GGA-PBEsol gives BaLiCuSi (barium lithium copper silicide) (R3m, No. 160) a mean ρ<sub>0</sub> × λ over crystal directions of 22.10 10⁻¹⁶ Ω m², a ρ<sub>0λ</sub> within the basal plane of 18.12 10⁻¹⁶ Ω m², a ρ × λ parallel to the c axis of 39.41 10⁻¹⁶ Ω m², a ν (Hill average) of 0.283, an aggregate compressional wave velocity V<sub>P</sub> of 4.091 km/s and a shear sound speed (polycrystalline) of 2.249 km/s.
r²SCAN gives Al<sub>5</sub>P<sub>2</sub>As<sub>2</sub>Sb (Imm2, No. 44) a calculated band-gap energy of 0.93 eV.
HSE predicts that intermetallic Nb<sub>2</sub>MoAl (P4<sub>2</sub>/mmc, No. 131) has a calculated band-gap energy of 0.00 eV.
r²SCAN predicts that Ca<sub>2</sub>CdZnSe<sub>2</sub>S<sub>2</sub> (C2, No. 5) has an average distance from the Ca site to its 4 nearest neighbors of 2.752 Å.
HSE gives intermetallic BaPtSn<sub>3</sub> (I4mm, No. 107) (remark: without LO-TO splitting) a highest optical phonon frequency at Γ of 171 cm⁻¹.
HSE gives In<sub>3</sub>Ga<sub>2</sub>Al<sub>2</sub>As<sub>7</sub> (indium gallium aluminum arsenide) (I-4m2, No. 119) a calculated direct band gap of 1.096 eV.
GGA-PBEsol predicts that BaTiN2 (barium titanium nitride) (I-42d, no. 122) has a m<sub>e</sub>* of 1.43 mₑ.
GGA-PBEsol predicts that NiPdSi<sub>4</sub> (nickel palladium silicide) (P4/mmm, No. 123) (remark: doubtful) has an electronic DOS in a window of about ±0.4 eV centered on the Fermi energy of 0.308 states/eV per atom.